Calculated properties

compound  space group  system  functional  result
Sc8Zr2ZnHg  No. 139  +2% uniaxial strain parallel to [110]  PET-OMAD-S (machine-learned potential)  lowest zone-center optical phonon frequency (negative if imaginary) 58.46 1/cm
rocksalt NbC  No. 225  +1.5% uniaxial strain parallel to [111]  PBEsol  lowest zone-center optical phonon frequency (negative if imaginary) 533.2 1/cm
TiSi3C4  No. 160  -  PET-OMat-S (machine-learned potential)  lowest zone-center optical phonon frequency (negative if imaginary) 108.8 1/cm
BeCaSnSiP4  No. 82  -  PET-MAD-S 1.6 (machine-learned potential)  lowest zone-center optical phonon frequency (negative if imaginary) 91.67 1/cm
ScGaAl2N4  No. 25  +2% equibiaxial strain in (001), other strain components zero  PBEsol  lowest zone-center optical phonon frequency (negative if imaginary) 154.9 1/cm; mean electronic dielectric constant ε_∞ 5.747; isotropically averaged refractive index n(λ → ∞) 2.397
Mg3Co2Cu  No. 65  -  PBEsol  lowest zone-center optical phonon frequency (negative if imaginary) 71.07 1/cm
ZnZrO3  Pnma  -  SevenNet-0 (machine-learned potential)  lowest zone-center optical phonon frequency (negative if imaginary) -53.83 1/cm
Mg2NbIn  P4/mmm  -  PET-OMat-S (machine-learned potential)  lowest zone-center optical phonon frequency (negative if imaginary) 159.1 1/cm